{"formula": "orthorhombic ZnCdTe2", "sg": "No. 33", "xc": "HSE06", "calculated E_g [eV]": 1.82}
{"formula": "rhombohedral Sn3Ge12Si", "sg": "No. 160", "xc": "HSEsol", "calculated E_g [eV]": 0.00}
{"formula": "Fe2Co", "sg": "P-3m1", "case": "-2.4% biaxial strain in the (0001) plane", "xc": "HSE12s", "calculated E_g [eV]": 0.00}
{"formula": "trigonal GaTlSSe", "sg": "No. 156", "case": "+2.25% uniaxial strain parallel to [1-100]", "xc": "GLLB-SC", "calculated E_g [eV]": 0.64}
{"formula": "orthorhombic CdSr2Sb2", "sg": "No. 36", "xc": "HSEsol", "calculated E_g [eV]": 1.07}
{"formula": "TaNbPd6", "sg": "P-6m2", "case": "+2% biaxial strain in the (11-20) plane", "xc": "WC", "calculated E_g [eV]": 0.00}
{"formula": "GaAl4As5", "sg": "I-4m2", "case": "+2% uniaxial strain along [110], other dimensions held", "xc": "B3PW91", "calculated E_g [eV]": 2.41}
{"formula": "monoclinic Al2In3PSb4", "sg": "No. 5", "case": "biaxially strained by -3% in the (001) plane", "xc": "HSE06", "calculated E_g [eV]": 1.25}
{"formula": "monoclinic Au2SO3", "sg": "No. 14", "xc": "HSE06", "calculated E_g [eV]": 2.48}
{"formula": "monoclinic In2Si2O7", "sg": "No. 12", "xc": "HSE06@PBE", "calculated E_g [eV]": 4.65}
{"formula": "trigonal AlGa3TeSe3", "sg": "No. 156", "case": "pressure: 1 GPa", "xc": "r2SCAN", "calculated E_g [eV]": 0.97}
{"formula": "Cs2MgCdP2", "sg": "P-4m2", "xc": "r2SCAN", "calculated E_g [eV]": 1.20}
{"formula": "trigonal Sn3CuAg8", "sg": "No. 156", "case": "pressure: 0.5 GPa", "xc": "LDA", "calculated E_g [eV]": 0.00}
{"formula": "tetragonal Mg2GeO4", "sg": "No. 122", "experiment": "Mg2GeO4 (spinel, Fd-3m): optical gap 5.1 eV (film, spectroscopic ellipsometry)", "xc": "B3LYP", "calculated E_g [eV]": 5.47}
{"formula": "monoclinic Al5Ga3PAs7", "sg": "No. 6", "case": "+1.6% uniaxial strain parallel to [001]", "xc": "HSEsol", "calculated E_g [eV]": 1.77}
{"formula": "hexagonal Ga4SiC4", "sg": "No. 186", "case": "+1.5% equibiaxial strain in (0001), other strain components zero", "xc": "HSE06", "calculated E_g [eV]": 1.65}